Calculated properties

We ran r²SCAN+rVV10 on perovskite-type CaTiO₃ in which barium replaces 1 of the calcium atoms and hafnium replaces 1 of the titanium atoms in 8 formula units (one quasi-random cell, stress-free, space group P1) (remark: not checked against measurements) and found that its average bond length dav of Hf is 2.056 Å, its shortest bond distance involving hafnium is 2.016 Å, its effective coordination number (ECN) of hafnium is 5.9, its largest deviation of Hf from its ideal lattice site is 0.10 Å and its largest deviation of O from its ideal lattice site is 0.51 Å.